[DFT-PBEsol] TaMo3Rh2Co2 (Fmm2): average bond length from Ta to its 12 closest atoms = 2.702 Å
[DFT-PBEsol] Sn3Zn3TaZr2Mg3 (P-1): average bond length from Ta to its 12 closest atoms = 2.956 Å
[DFT-r2SCAN] Pt4Ru4Mo4W3Ta (Immm): average bond length from Ta to its 12 closest atoms = 2.792 Å
[DFT-r2SCAN] TaMo5Ir6 (Pmm2): average bond length from Ta to its 12 closest atoms = 2.788 Å
[DFT-r2SCAN] Ni4Mo3Ta3Ru6 (Fmm2): average bond length from Ta to its 12 closest atoms = 2.759 Å
[DFT-r2SCAN] Ni4MoTa5Ru6 (Fmm2): average bond length from Ta to its 12 closest atoms = 2.779 Å